First-principles data

HSE06@PBE predicts that the (110) surface of Ba2YNbO6 (barium yttrium niobium oxide) [Fm-3m, #225] (t_film = 8.9 Å) has an E_vac − E_VBM of 6.46 eV.